Simulation summary

r2SCAN ΔSCF on r2SCAN+rVV10 geometries predicts that an N atom (in C6H16NSi; bonded to 2 C and Si) of reacted SiH3(NiPr2) (split into C6H16NSi (on O) and H (on Si)) on dehydrated a-SiO₂ (strained, exposed Si sites, 1.4 free OH nm⁻²) (surface coverage 0.69 nm⁻²) (remark: not checked against measurements; one small patch, and a learned potential made the glass; the surface is metastable, as it has a lower form; other products may be lower) has a N 1s core-level shift with respect to gaseous SiH₃(NiPr₂) (its N bound to 2 C and Si) of -0.10 eV, an initial-state part of the N 1s shift (relative to N bonded to 2 C and Si in gaseous SiH3(NiPr2)) of 0.56 eV and a final-state (screening) part of the N 1s shift (relative to N bonded to 2 C and Si in gaseous SiH3(NiPr2)) of -0.66 eV.